Calculated properties

Formula, Space group, System, experimental value, Theory, Remark, Surface energy γ [J/m^2]
Pb2TiSnO6(010), "Amm2, no. 38", 16.0 Å thick film, -, PBE, -, 0.52
RuGeS(100), "Pmn21, no. 31", 4.5 Å thick film, -, PBE, -, 1.35
HfZrAl6(100), "I4mm, no. 107", 4.0 Å thick film, -, PBEsol, -, 1.89
LiPdGa2(110), "Fm-3m, no. 225", 6.6 Å thick film, -, MACE-MPA-0 (machine-learned potential), -, 0.68
InGaN2(11-20), "P3m1, no. 156", 8.4 Å thick film, -, vdW-DF2, doubtful: it includes the strain energy of another functional's geometry, 1.20
TaNbC(11-20), "P3m1, no. 156", 6.2 Å thick film, -, PBEsol, -, 3.64
KNi2Se2, I4/mmm, "(101) surface, 11.1 Å film", -, PBEsol, -, 0.45
GaAlN2(100), "Pmn21, no. 31", 4.7 Å thick film, -, LDA, doubtful: it includes the strain energy of another functional's geometry, 2.38
Mg4ZnO5(100), "C2/m, no. 12", 12.9 Å thick film, -, MACE-MPA-0+D3(BJ) (machine-learned potential), -, 3.19
rock salt vanadium carbide(001), -, 22.6 Å thick film, VC (Fm-3m): mean surface energy 1.35 J/m², r2SCAN+rVV10, doubtful: it includes the strain energy of another functional's geometry, 1.67
WRuO4(100), "Cmmm, no. 65", 13.5 Å thick film, -, PBEsol, -, 1.42
CuGaOS(11-20), "P3m1, no. 156", 5.2 Å thick film, -, PBEsol+D3(BJ), doubtful: it includes the strain energy of another functional's geometry, 0.82